Computed values

## H_O point defect in a-HfO₂ sandwiched by Pt(111) contacts, 1.9 Å from the electrode's outer plane at interface 1, at a site bonded to 2 Hf + 1 Pt, 9.9×10¹³ per cm²
HSE06 results
remark: one site in one model; the defect moves or rebonds away from this site; includes a wider rearrangement of the stack; run without spin; only its sign was checked against measurements
shift of the electron barrier (positive if the effective work function rises): -0.25 eV

## reduced-density amorphous InGaZnO₄ (ρ = 5.53 g cm⁻³), In atom (neighbours O at 2.03, 2.11, 2.12, 2.28 and 2.32 Å; nearest metal Ga at 2.98 Å; 2.58 Å from the defect) at an O vacancy (charge +2; the missing O was bonded to 2 In and 2 Zn; nearest metals In at 2.0 Å, Zn at 2.5 Å, In at 2.6 Å, Zn at 3.1 Å and Zn at 3.3 Å)
HSE06 on r2SCAN geometries results
remark: such values missed their lab check, which had only other elements; a learned potential made the glass; includes a lasting rearrangement of the glass
quadrupole coupling C_Q of ¹¹⁵In: 474 MHz
field-gradient asymmetry η: 0.07

## 4H-SiC [P63mc], Al on C's site, on the 2b site with 4 Si neighbours at a mean 1.88 Å
r2SCAN with HSE06 band edges results
remark: an unsure finite-size correction; the host's gap may be too narrow; this method missed its lab check
transition level above valence band (+4/+3): 0.43 eV
transition level below conduction band (+4/+3): 2.71 eV

## CoSi [P213], free-standing 0.66 nm thick (100) film, 12 atomic layers, both faces Co/Si-terminated and cut 0.87 Å above the next Co/Si layer, with 5.2 F atoms/nm² adsorbed in an ordered layer on the top face
PBEsol on rescaled r2SCAN geometries results
remark: not checked against measurements
adsorption energy per F atom (against ½ F2, negative if bound, without zero-point energy): -3.79 eV

## Ni(cyclo[CCHCHCHCH])(CH₂CHCH₂)* dissociation to Ni(CH₂CHCH₂)* + cyclo[CCHCHCHCH]* over the Al/Ni-terminated (110) facet of NiAl
RPBE//rev-vdW-DF2 results
remark: this method puts whole depositions too far uphill
reaction energy (each species adsorbed separately): 0.20 eV

## α-AlF3(01-12) at its fivefold site, reaction Al(C2H5)2* + F* + C2H6(g) → Al(C2H5)3* + HF(g) at a top Al atom (originally bonded to 5 F), 1.92 nm² cell
rev-vdW-DF2//r2SCAN+rVV10 results
remark: not checked against measurements; a state may be metastable
reaction energy of the ligand's uptake: 2.38 eV

## gas-phase dissociation InMe2(NH2) → InMe(NH2) + CH3
r2SCAN-D4//ωB97X-D3(BJ) results
remark: not checked against measurements
bond dissociation energy at 0 K: 2.44 eV

## OH⁻ attack on SiH₂(SiH₃)–Br (molecular model of silicon after a halogen etch) in water with rupture of the Si–Br bond, 3 further explicit waters, etchant at 1 mol/L, direct path with no adduct
PBE0-D3(BJ)/SMD//B3LYP-D4 results
remark: this method missed its lab check; rough, as its top isn't a saddle
Gibbs energy barrier at 25 °C (largest rise from the reactants or any minimum reached first): 33.5 kJ/mol
log10 of the Eyring rate per bond in s⁻¹ (25 °C, 1 mol/L of etchant): 6.9

## F⁻ + CF₂CF₂CN⁺ ion-pair channel of gas-phase C₂F₅CN under electron impact, parent molecule: pentafluoropropionitrile
ωB97M-V//ωB97X-D3(BJ) results
remark: not checked against measurements
thermochemical threshold energy at 0 K: 11.33 eV

## atomic O adsorbate on a bare monoclinic HfO₂(1̄11) slab, coverage 0.76 per nm²
r2SCAN+rVV10 results
deformation energy of the surface: 0.61 eV
interaction energy of the deformed adsorbate and surface: -3.32 eV
nonlocal dispersion term of the adsorption energy: -0.11 eV
zero-point energy change on adsorption: 0.08 eV
highest harmonic wavenumber of the adsorbate: 910 cm-1

## reaction C2H4* → CH2CH* + H* on Si-terminated ZrSi2(021) (axes c < a < b)
harmonic transition-state theory on rev-vdW-DF2 results
remark: this method missed its lab check on barriers; the barrier may be too low, as DFT didn't follow the whole path
log10 of the forward rate constant in s⁻¹ (200 °C): 4.9
log10 of the forward rate constant in s⁻¹ (300 °C): 6.3
log10 of the forward rate constant in s⁻¹ (400 °C): 7.3
log10 of the backward rate constant in s⁻¹ (300 °C, per site at unit coverages): 2.6
log10 of the reaction probability per collision from the gas (300 °C): -0.3

## clean β2(2×4) reconstruction of GaAs(001), reaction PH3(g) → PH2* + H* (dissociative adsorption; PH2 goes to the Ga atom and H to the As atom) at a threefold atom at the trench's edge and the dimer atom that it bears (bare Ga and bare As), 2.55 nm² cell
r2SCAN+rVV10 results
P-Ga distance at the transition state (a bond that the reaction forms): 2.37 Å
H-As distance at the transition state (a bond that the reaction forms): 1.82 Å
P-H distance at the transition state (a bond that the reaction breaks): 1.73 Å
lower bound on the transition state's imaginary frequency: 881 cm-1